crystal  system  functional  remark  result
InGaZnO4 in the amorphous phase  O atom (bonded to 1 In and 2 Ga; 3.06 Å from the defect) at an O vacancy (charge 0; the missing O was bonded to 3 In and 1 Ga; nearest metals In at 1.8 Å, In at 2.0 Å, In at 2.2 Å, Ga at 2.4 Å and Ga at 3.3 Å)  r2SCAN  such values missed their lab check; a learned potential made the glass  ¹⁷O quadrupolar coupling constant C_Q 5.23 MHz; asymmetry parameter of the nuclear quadrupole interaction 0.61
amorphous In-Ga-Zn oxide (In:Ga:Zn = 2:1:1)  O atom (bonded to 1 In and 3 Zn at 1.92 to 2.13 Å), defect-free, quenched sample 7  r2SCAN  such values missed their lab check; a learned potential made the glass  ¹⁷O quadrupolar coupling constant C_Q -2.64 MHz; asymmetry parameter of the nuclear quadrupole interaction 0.45
Ga2O3 in the amorphous phase  O atom (bonded to 3 Ga; 2.98 Å from the defect) at interstitial H (charge -1; as H on metal; nearest metals Ga at 1.6 Å, Ga at 2.8 Å, Ga at 2.9 Å, Ga at 3.0 Å and Ga at 3.2 Å)  LAK on r²SCAN geometries  such values missed their lab check; a learned potential made the glass; usually not the lowest form at this charge  ¹⁷O quadrupolar coupling constant C_Q 3.97 MHz
amorphous indium gallium oxide with an atomic In:Ga ratio of 2:1  O atom (bonded to 4 In; 3.60 Å from the defect) at an O vacancy (charge 0; the missing O was bonded to 3 In and 1 Ga; nearest metals In at 1.7 Å, In at 2.0 Å, Ga at 2.2 Å, In at 2.7 Å and Ga at 3.3 Å)  r2SCAN  such values missed their lab check; a learned potential made the glass; includes a lasting rearrangement of the glass  ¹⁷O quadrupolar coupling constant C_Q 2.16 MHz; asymmetry parameter of the nuclear quadrupole interaction 0.12
a-InGaZnO (In:Ga:Zn = 4:2:3)  O atom (bonded to 2 In and 2 Zn; 3.78 Å from the defect) at interstitial H (charge -1; as a hydroxyl; nearest metals Zn at 2.3 Å, Ga at 2.3 Å, Zn at 2.6 Å, Zn at 2.7 Å and In at 2.7 Å)  HSE06 on r²SCAN geometries  such values missed their lab check; a learned potential made the glass; metals trap two of the electrons, and in HSE06 such forms are almost never as stable as charge +1  ¹⁷O quadrupolar coupling constant C_Q 1.50 MHz
amorphous indium gallium oxide with an atomic In:Ga ratio of 1:2  O atom (bonded to 3 Ga at 1.81 to 1.93 Å), non-defective cell, melt-quench realization 2  r2SCAN  such values missed their lab check; a learned potential made the glass  ¹⁷O quadrupolar coupling constant C_Q 5.19 MHz; asymmetry parameter of the nuclear quadrupole interaction 0.28
amorphous In-Ga-Zn oxide (In:Ga:Zn = 2:2:1)  O atom (bonded to 1 In, 1 Ga and 1 Zn; 3.74 Å from the defect) at interstitial H (charge -1; as a hydroxyl; nearest metals In at 2.6 Å, In at 2.6 Å, In at 2.8 Å, Zn at 3.1 Å and In at 3.2 Å)  LAK on r²SCAN geometries  such values missed their lab check; a learned potential made the glass; metals trap two of the electrons, and in HSE06 such forms are almost never as stable as charge +1; includes a lasting rearrangement of the glass  ¹⁷O quadrupolar coupling constant C_Q 4.91 MHz
a-InGaZnO (In:Ga:Zn = 2:3:1)  O atom (neighbours Ga at 1.82 Å (which has 3 O), Zn at 1.97 Å (4 O), In at 2.26 Å (6 O); 1.74 Å from the defect) at an O vacancy (charge 0; the missing O was bonded to 1 In, 1 Ga and 1 Zn; nearest metals Ga at 1.4 Å, Zn at 2.0 Å, In at 2.0 Å, In at 3.3 Å and Zn at 3.4 Å)  LAK on r²SCAN geometries  such values missed their lab check; a learned potential made the glass  ¹⁷O quadrupolar coupling constant C_Q 4.04 MHz; asymmetry parameter of the nuclear quadrupole interaction 0.43